{"formula": "tricopper silicide (Cu3Si)", "sg": "I4/mmm", "case": "(1 0 0) surface, 5.4 Å thin film", "xc": "DFT (PBEsol)", "DOS near E_F (about ±0.2 eV) [states/eV per atom]": 0.419}
{"formula": "Y2AlSi2", "sg": "Immm", "case": "(1 0 0) surface, 6.1 Å thin film", "xc": "DFT (PBE)", "DOS near E_F (about ±0.2 eV) [states/eV per atom]": 0.738}
{"formula": "hcp Ir", "sg": "P63/mmc", "xc": "r2SCAN+rVV10", "DOS near E_F (about ±0.2 eV) [states/eV per atom]": 1.186, "avg. Fermi velocity v_F [10⁵ m/s]": 5.279}
{"formula": "NiRu", "sg": "P4/mmm", "xc": "DFT (PBEsol)", "DOS near E_F (about ±0.2 eV) [states/eV per atom]": 1.321, "avg. Fermi velocity v_F [10⁵ m/s]": 3.864}
{"formula": "CoCu", "sg": "R-3m", "case": "(11-20) surface, 7.4 Å thin film", "xc": "DFT (PBEsol)", "DOS near E_F (about ±0.2 eV) [states/eV per atom]": 1.065, "spin polarization near E_F [%]": -65.84, "maximum site-projected spin moment [μ_B]": 1.792}
{"formula": "V3B4", "sg": "Immm", "case": "(1 0 0) surface, 5.9 Å thin film", "xc": "DFT (PBEsol)", "DOS near E_F (about ±0.2 eV) [states/eV per atom]": 0.534}
{"formula": "CoAg", "sg": "P4/nmm", "xc": "DFT (PBEsol)", "DOS near E_F (about ±0.2 eV) [states/eV per atom]": 0.757, "avg. Fermi velocity v_F [10⁵ m/s]": 3.854, "spin polarization near E_F [%]": -57.53, "isotropic shear modulus μ (Hill approximation) [GPa]": 55.03, "E_VRH [GPa]": 147.1, "elastic stiffness c11 [GPa]": 237.9}
{"formula": "arsenolamprite (arsenic)", "xc": "rev-vdW-DF2", "DOS near E_F (about ±0.2 eV) [states/eV per atom]": 0.070}
{"formula": "vanadium(IV) oxide (VO2)", "case": "slab cut parallel to the (100) plane, approximately 11 Å thick, with Se on the outermost O sites", "xc": "DFT (PBE)", "DOS near E_F (about ±0.2 eV) [states/eV per atom]": 0.439, "spin polarization near E_F [%]": 75.06, "maximum site-projected spin moment [μ_B]": 1.249}
{"formula": "ReWS4", "sg": "Pm", "case": "atomically thin sheet, 2 monolayers", "xc": "DFT (PBE)", "DOS near E_F (about ±0.2 eV) [states/eV per atom]": 0.455}
{"formula": "rubidium hexabromoantimonate(IV) (Rb2SbBr6)", "sg": "Fm-3m", "case": "(1 1 1) surface, 12.3 Å thin film", "xc": "DFT (PBEsol)", "DOS near E_F (about ±0.2 eV) [states/eV per atom]": 0.322}
{"formula": "gold (Au)", "case": "slab cut parallel to the (311) plane, approximately 9 Å thick, with Al on the outermost Au sites", "xc": "DFT-LDA", "DOS near E_F (about ±0.2 eV) [states/eV per atom]": 0.370}
{"formula": "RuNiAl2", "sg": "P4/mmm", "case": "(1 1 0) surface, 10.5 Å thin film", "xc": "DFT (PBEsol)", "DOS near E_F (about ±0.2 eV) [states/eV per atom]": 0.559}
{"formula": "TiVSi4", "sg": "P21/m", "case": "(010) surface, 3.6 Å film", "xc": "r2SCAN meta-GGA", "DOS near E_F (about ±0.2 eV) [states/eV per atom]": 0.464}
{"formula": "Nb5V2", "sg": "C2/m", "case": "(1 0 0) surface, 13.9 Å thin film", "xc": "r2SCAN meta-GGA", "DOS near E_F (about ±0.2 eV) [states/eV per atom]": 1.235}
{"formula": "MnFeTe2", "sg": "P-3m1", "case": "(10-10) surface, 3.6 Å thin film", "xc": "DFT (PBE)", "DOS near E_F (about ±0.2 eV) [states/eV per atom]": 0.922, "spin polarization near E_F [%]": -42.97, "maximum site-projected spin moment [μ_B]": 3.752}